According to PET-MAD-S 1.6 (machine-learned potential), trigonal NbTaCN (space group #156) ((1+1) SL) has a Voigt–Reuss–Hill shear modulus of 154.1 GPa, a Hill Young's modulus E_H of 385.8 GPa and a highest phonon frequency at q = 0 for the cell used in the calculation of 666.5 cm^-1.